BaZn2As2 (P-3m1, #164) by PBEsol -> G_VRH 29.76 GPa, Hill Young's modulus E_H 76.33 GPa, second-order elastic constant C11 111.7 GPa, second-order elastic constant C12 28.18 GPa, second-order elastic constant C13 32.96 GPa
NbPtSe3Te (Cm) by rev-vdW-DF2 -> volume 23.2 Å³/atom